DFT results

According to RPBE, H diffusion in bulk hcp Ti (remark: the same calculation in r2SCAN missed its lab check) has a diffusion barrier of interstitial H of 0.47 eV.